[r²SCAN] HfRhPd₂ [P4/mmm]: elastic constant C11 = 302 GPa, elastic constant C12 = 175 GPa, elastic constant C13 = 155 GPa, elastic constant C33 = 306 GPa, elastic constant C44 = 116 GPa, elastic constant C66 = 122 GPa
[r²SCAN] La4CuGa [P21/m]: Ga 4s orbital occupancy per atom = 1.2, barycentre of the filled part of the Ga 4s band referenced to the Fermi energy = -5.85 eV, Ga 4p orbital occupancy per atom = 2.0, barycentre of the filled part of the Ga 4p band referenced to the Fermi energy = -1.36 eV
[r²SCAN] Cd₄Be₃Si₃O₁₂Se [P-43n]: Cd 4d orbital occupancy per atom = 9.9, mean energy of the filled cadmium 4d states measured from the valence band edge = -6.12 eV, Si 3p orbital occupancy per atom = 0.9, mean energy of the filled silicon 3p states measured from the valence band edge = -3.76 eV, O 2p orbital occupancy per atom = 5.2, mean energy of the filled oxygen 2p states measured from the valence band edge = -2.33 eV
[r²SCAN] LaGaOSe₂ [Pca2₁]: electron effective mass m* = 1.50 m_e
[r²SCAN] Cr2Fe3Rh4 [C2/m]: maximum ρλ over the transport axes = 15.9 ×10⁻¹⁶ Ω m², degree of transport spin polarisation = 25 %
[r²SCAN] Ni₃Si₂ [Fdd2]: 450 nm reflectance = 49 %, 550 nm reflectance = 50 %, 633 nm reflectance = 55 %, 650 nm reflectance = 55 %
[r2SCAN+U] Sr₂CoFeO₆ [Cmmm]: 450 nm reflectance = 38 %, 550 nm reflectance = 33 %, 633 nm reflectance = 38 %, 650 nm reflectance = 39 %
[r²SCAN] Hf₆Ru₅Ir [Immm]: ε″ (interband, 0.5 eV) = 47, ε″ (interband, 0.75 eV) = 35, ε″ (interband, 1 eV) = 25, ε″ (interband, 1.25 eV) = 21, ε″ (interband, 1.5 eV) = 19, ε″ (interband, 2 eV) = 20
[r²SCAN] La₂IrGe₂ [C2/m]: average net Bader charge per La atom = 1.49 e, average net Bader charge per Ir atom = -1.42 e, average net Bader charge per Ge atom = -0.78 e
[r2SCAN+rVV10] Sn(OH)Cl3·3H2O [P21/c]: Vzz at the Sn nucleus = 4.26 ×10²¹ V/m², (Vxx − Vyy)/Vzz at the Sn site = 0.85
[r²SCAN] Cr₃GeN [P-42₁m]: Vzz at the Ge nucleus = 6.17 ×10²¹ V/m², (Vxx − Vyy)/Vzz at the Ge site = 0.37, absolute value of eQV_zz/h at the germanium nucleus = 29.2 MHz, max. NQR freq. (Ge) = 4.82 MHz, Vzz at the N nucleus = -0.02 ×10²¹ V/m²
[r²SCAN] LaNiGe [P-6m2]: minimum Ni–Ge interatomic distance = 2.38 Å, minimum La–Ni interatomic distance = 3.22 Å
[r²SCAN] MgGa2SnO6 [R3]: electron effective mass m* = 0.28 m_e
[r²SCAN] Au2SbSe [Cm]: formation energy from the elements = -0.04 eV/atom
[r²SCAN] Sc4AgGa3 [P4/mmm]: cell volume per atom = 19.0 A^3/atom
[r2SCAN+rVV10] SbSe [Imm2]: minimum Sb–Se interatomic distance = 2.66 Å